reaction of Ti(OH)F3 with H2O to form Ti(OH)2F2 and HF in the gas phase by ωB97X-D3(BJ) -> Ti-O distance (new bond in the first product) 1.77 Å, Ti-O Mayer bond order (new bond in the first product) 1.07, Hirshfeld charge on the Ti in the first product 0.76 e, H-F distance (new bond in the second product) 0.93 Å, H-F Mayer bond order (new bond in the second product) 0.97
alpha-quartz silicon dioxide in P3_221, trigonal, magnesium incorporated on the silicon sublattice neighboring interstitial potassium, charge 0, spin 1/2, about C1 symmetry, nucleus: O with 2 Si at 1.62 Å, 2.54 Å from the atom with the most spin by HSE06 (remark: HSE06, which gave the structure, may spread the hole too far) -> principal ¹⁷O hyperfine value (smallest in size) 0.18 MHz, principal ¹⁷O hyperfine value (middle in size) 0.27 MHz, principal ¹⁷O hyperfine value (largest in size) -22.3 MHz, core-polarization part of the isotropic ¹⁷O hyperfine coupling 6.01 MHz